Task: estimate the PBEsol result for NbRe$_3$ in P4/mmm.
Answer: E$_{form}$ 0.02 eV per atom

Task: estimate the PBE+U result for Rb$_2$EuIn$_7$ in Cmcm.
Answer: magnetization M 0.00 Bohr magnetons per atom